First-principles data

Formula, System, Method, Remark, "pre-modification mean ICOHP of the Ir-Ir back bonds that survive, at surface Ir that becomes bonded to 2 added F [eV]", Post-modification mean ICOHP of surviving Ir-Ir back bonds at surface Ir bonded to 2 added F [eV]
"Ir(100) slab, initially bare, with F surface coverage of 20.4 atoms per square nanometre", 1.18 nm² slab cell, r2SCAN+rVV10, "a rebuilt layer, which a real surface needn't reach; from a provisional projection", -1.61, -1.50